Calculated properties

a-Ta74Si26; DFT-r2SCAN (remark: a learned potential made the glass; this method failed its lab check); total thermal conductivity κ_tot at T = 300 K: 4.28 W m⁻¹ K⁻¹; thermal conductivity due to electrons at 300 K: 3.81 W m⁻¹ K⁻¹; vibrational contribution to the thermal conductivity at 300 K: 0.47 W m⁻¹ K⁻¹
a-Ca40Zr40Cu20 (at.%); DFT-r2SCAN (remark: a learned potential made the glass; the alloy has partly unmixed; this method failed its lab check); total thermal conductivity κ_tot at T = 300 K: 4.66 W m⁻¹ K⁻¹; thermal conductivity due to electrons at 300 K: 4.25 W m⁻¹ K⁻¹; vibrational contribution to the thermal conductivity at 300 K: 0.41 W m⁻¹ K⁻¹